bare molybdenum(110), reaction [C4H9S]* + Mo(cht)(CO)3 → [C4H9S]Mo(cht)(CO)2* + CO (Mo(cht)(CO)3 = tricarbonyl(cycloheptatriene)molybdenum) at a full inhibitor layer of butanethiol (bound by BuSH → C4H9S* + ½ H2; 5.9 per nm²), 1.54 nm² periodic slab, gas held at 10 Pa; transition-state theory on optB88-vdW//r2SCAN+rVV10 (remark: not checked against measurements; a higher saddle may lie on the way; a spectator ligand has slipped on or left its metal; from a constrained structure, not a true saddle; the products lie above the transition state; the separated products may be too high; with estimated vibrations); lg(r_net / s⁻¹) per site, competing pathways excluded, T = 150 °C: -33.0; lg(r_net / s⁻¹) per site, competing pathways excluded, T = 250 °C: -26.7; lg(r_net / s⁻¹) per site, competing pathways excluded, T = 350 °C: -22.7
gas-phase reaction TaCl3(OiPr)2 → TaCl2(OiPr)2 + Cl; PBE0-D3(BJ); d(Ta-Cl) to the leaving ligand in the reactant: 2.386 Å; total Wiberg-Mayer bond index to the leaving ligand: 0.76; k_rel (relaxed force constant) of the bond undergoing dissociation: 166 N/m; atoms-in-molecules (AIM) charge on the leaving ligand in the reactant: -0.63 e; electronic dissociation energy to frozen fragments: 503 kJ/mol
atomic I adsorbed on Si/Ti-terminated C54-TiSi2(131) (axes a < b < c); rev-vdW-DF2 (remark: this method missed its lab check); binding energy to the surface (negative if bound): -3.20 eV; formation energy (reference species: HI(g), H2(g)): -2.07 eV
NH2O⁻-induced splitting of the Si–N bond of the water-solvated silicon nitride cluster Si(NHSiH3)2(OH)-NHSiH3, 3 additional explicit water molecules, 1 M etchant, associative mechanism; ωB97M-V/C-PCM//B3LYP-D4 (remark: this method missed its lab check; ωB97M-V's Si-N barriers are far below those from measured etch rates); Gibbs free energy of activation ΔG‡ at 25 °C for the greatest climb from the reactants or any previously reached minimum: 54.3 kJ/mol; common logarithm of the transition-state theory (TST) rate per bond per second in 1 molar etchant at 25 °C: 3.3
Cu_6 on clean rutile TiO2(110), most stable cluster geometry obtained, surface reaction not included; rev-vdW-DF2 (remark: the same calculation in r2SCAN+rVV10 missed its lab check; depends on the slab's thickness); energy released per atom when isolated adatoms aggregate into the cluster (positive if exothermic): 0.65 eV; dissociation energy for loss of one atom as an isolated adatom: 0.58 eV; energy per atom relative to the bulk metal: 1.12 eV; binding energy per atom relative to free atoms (positive = bound): 2.48 eV; E_frag (4 + 2 atoms, fragments adsorbed): 1.35 eV; E_frag (3 + 3 atoms, fragments adsorbed): 1.13 eV
gas-phase ion-pair formation e⁻ + PdCp(allyl) → Pd(allyl)⁺ + Cp⁻ + e⁻; B2GP-PLYP-D3(BJ)//ωB97X-D3(BJ) (remark: not checked against measurements); thermochemical onset at 0 K: 7.86 eV
half-reaction [Ru(C6H4O2)(H2O)4]⁺(aq) + e⁻ → [Ru(C6H4O2)(H2O)4](aq), ligand, in any protonation state: catecholate; ωB97M-V/SMD//B3LYP-D4 with 12 explicit outer waters (remark: the method's mean absolute error on like measurements is 0.19 V); standard reduction potential vs. SHE: -0.11 V
(2×2) phase of fcc-site O on Ir(111) at 1/4 ML coverage, C atom (in C9H15Pt; bonded to 3 H and Pt; 4.0 Å above the adsorbate-free surface's top heavy atom; one of 2 alike) of the adsorbed product of the step Pt(MeCp)Me3 → C9H15Pt* + H* (Pt(MeCp)Me3 dissociates at a C-H bond of the ring's methyl), at a coverage of 0.98/nm²; r2SCAN+rVV10 (remark: the product may have lower forms); bond length d(C-H): 1.09 Å; bond length d(C-Pt): 2.05 Å
non-crystalline InGaZnO4, Zn atom (neighbours O at 1.89, 2.01 and 2.10 Å; H at 1.66 Å; nearest metal Ga at 3.02 Å; 1.66 Å from the defect) at an O vacancy holding one H (charge -1; as H on metal; the missing O was bonded to 1 Ga and 2 Zn; nearest metals Ga at 1.8 Å, Zn at 2.1 Å, In at 2.5 Å, Zn at 3.0 Å and Zn at 3.4 Å); r²SCAN (remark: not checked against measurements; a learned potential made the glass; metals trap two of the electrons, and in HSE06 such forms are almost never as stable as charge +1; includes a lasting rearrangement of the glass; without the cell's charged background, about 0.2 eV higher per unit of positive charge; with the core hole its sign may differ); ΔEB(Zn 1s, initial state) with respect to the pristine-film Zn average: 0.90 eV; ΔEB(Zn 1s, initial state) with respect to the same site in the defect-free cell: 0.80 eV
amorphous In-Ga-Zn oxide (In:Ga:Zn = 3:2:1), In atom (bonded to 5 O; 3.52 Å from the defect) at an O vacancy holding one H (charge +1; as H on metal; the missing O was bonded to 2 In and 2 Ga; nearest metals Ga at 2.1 Å, In at 2.2 Å, In at 2.2 Å, Ga at 2.4 Å and In at 3.5 Å); LAK on r2SCAN geometries (remark: such values missed their lab check, which had only other elements; a learned potential made the glass); ¹¹⁵In quadrupolar coupling constant C_Q: 282 MHz
4H-carborundum, V_Si-As_Si pair, 4H, charge state -1, S = 1, kk configuration on the Si sublattice, approx. C1 symmetry; HSE (remark: such values missed their lab check; not corrected for spin contamination); spin-spin contribution to the zero-field splitting D: -2402 MHz; magnitude of the spin-spin contribution to the fine-structure parameter E: 564 MHz
an adatom of Ti on free-standing monolayer InSe; r2SCAN+rVV10 (remark: such values missed their lab check); acceptor level (-1/0) above Ev: 2.15 eV; acceptor level (-1/0) below Ec: -0.07 eV; absolute (0/-1) transition level (vacuum level = 0): -4.12 eV
clean Si-Co-Si trilayer-terminated CoSi2(111), Co atom (bonded to 3 C and N, and to Si of the surface) of intact adsorbed Co(CO)3(NO), at a coverage of 0.91/nm²; r2SCAN on r2SCAN+rVV10 geometries (remark: at best metastable, as a reacted form is lower); initial-state Bader charge of Co (no core hole): 0.53 e; QTAIM charge of Co in the presence of the core hole, including the hole's charge: 0.41 e; Bader electron gain ΔN of the adsorbate in response to core ionization (overestimates the transferred charge): 0.83
indium(III) phosphide (InP) (space group F-43m), 30° partial dislocation of Shockley type, Burgers vector 1/6⟨112⟩, line along ⟨110⟩, glide plane (111), core structure: glide set, with its core atoms paired along the line, dipole array with cores 20 Å apart; dielectric-dependent r2SCAN hybrid on r2SCAN geometries (remark: not checked against measurements); total energy per unit length of dislocation line, E_core + Eel + ESF, In/P core average: 0.354 eV/Å
bare ruthenium(0001), reaction HfCp(NMe2)3 → C11H22HfN3* + H* (by C-H scission; HfCp(NMe2)3 = (cyclopentadienyl)tris(dimethylamido)hafnium) at a full inhibitor layer of methanesulfonic acid (bound by MeSO3H → CH3SO3* + ½ H2; 5.7 per nm²), less one molecule per cell,, lateral cell area: 1.57 nm²; r2SCAN+rVV10 (remark: not checked against measurements; a product has no bond to the surface, and might desorb; the inhibitors move aside, over an unknown barrier); reaction energy with the products still adsorbed, referenced to the separated reactants: -0.66 eV
gaseous PdH⁻, singlet, anion of: palladium monohydride; ωB97X-D3(BJ); ZPVE: 0.113 eV; harmonic vibrational wavenumber: 1830 cm^-1
Al(N(CH3)2)Cl2 adsorbed on Al/Ni-terminated NiAl(110); rev-vdW-DF2; shortest Al-Ni distance (adsorbate Al, surface Ni): 2.34 Å; shortest bond from adsorbate Al to surface Al: 2.89 Å; shortest N-Al distance (adsorbate N, surface Al): 2.05 Å; shortest Cl-Al distance (adsorbate Cl, surface Al): 2.54 Å; Al–N bond length in the adsorbate: 1.96 Å; max. C-N bond length (adsorbate): 1.49 Å
antipolar Pbca ZrO2 co-doped with 6.25% Ga on the cation sublattice and 3.12% F on the anion sublattice, no applied stress, one SQS realization with cell contents Zr30Ga2O62F2; GGA-PBEsol (remark: not checked against measurements); shortest pseudocubic lattice parameter: 5.008 Å; median of the three pseudocubic lattice parameters: 5.070 Å; max(apc, bpc, cpc): 5.236 Å
methylated amorphous SiO2 with 2.8 Si-CH3/nm² and 1.4 OH/nm² (model of SiOCH), bis(cyclopentadienyl)dihydridomolybdenum adsorbed, lateral cell area: 1.45 nm²; r2SCAN+rVV10 (remark: one patch of a glass that a learned potential made; the slab may have a lower form); minimum interatomic distance between Mo of the adsorbed molecule and H of the substrate surface: 2.61 Å; adsorbate net charge from Bader analysis: 0.08 e
reaction Ti(N(CH3)2)2Cl2* → Ti(N(CH3)2)Cl2* + N(CH3)2* on N/Ti-terminated TiN(100); optB88-vdW//rev-vdW-DF2 (remark: this method puts whole depositions too far uphill); reaction energy at infinite separation of the adsorbed species: 1.10 eV
Mg at the coincidence-site-lattice (CSL) interface of Cu(111) and trigonal Ta2N(0001) with Ta termination, solute coverage 1 atom per 0.72 nm², 13:9 coincidence cell, 13.9° rotation, Ta2N strained -1.2% and -1.2%; RPBE (remark: not checked against measurements; an idealized interface, with no sites tried inside the Ta2N); segregation energy at the most stable site, relative to a substitutional site in bulk Cu (negative = favorable segregation): -0.18 eV
(0001)-cut slab of B4 (wurtzite, P63mc) AlN with 2 cationic layers and vacuum on both sides, 2×2 cell, with 3 × (OH⁻ added on the positive face and H⁺ added on the negative face) per 33 Å² cell, faces named by its polarization as cut; LDA on r2SCAN+rVV10 geometries (remark: not checked against measurements; the film left that phase as it relaxed, and what it became depends on the search; the phase may yet survive in DFT; sensitive to the arrangement of H); ΔE_vac (P+ surface minus P− surface): 0.61 eV
gas-phase dissociative electron attachment e⁻ + In(NHMe)3 → In(NHMe)2 + NHMe⁻; r2SCAN-D4//ωB97X-D3(BJ) (remark: not checked against measurements); thermochemical onset at 0 K: 2.04 eV
single N atom adsorbed on Ag(111); transition-state theory on RPBE with r2SCAN+rVV10's prefactor (remark: the same calculation in r2SCAN+rVV10 missed its lab check on barriers); surface-diffusion hop rate per path, lowest-barrier direction, 25 °C: 1.4e+08 s⁻¹; surface-diffusion hop rate per path, lowest-barrier direction, 100 °C: 1.3e+09 s⁻¹; surface-diffusion hop rate per path, lowest-barrier direction, 250 °C: 1.6e+10 s⁻¹; surface-diffusion hop rate per path, lowest-barrier direction, 400 °C: 6.7e+10 s⁻¹